r²SCAN+U predicts that tetragonal lead titanium vanadium oxide Pb2TiVO6 (No. 99) has an incompressibility of 71 GPa.

r²SCAN+rVV10 predicts that orthorhombic rubidium silver iodide RbAg2I3 (No. 31) has a magnetic moment per atom of 0.00 μB/atom.

r2SCAN predicts that layered perovskite VSr2O4 (001) has an E_vac − EF of 1.98 eV.

r2SCAN gives trigonal nickel beryllium silicide Ni2BeSi2 (No. 164) a magnetic moment per atom of 0.00 μB/atom.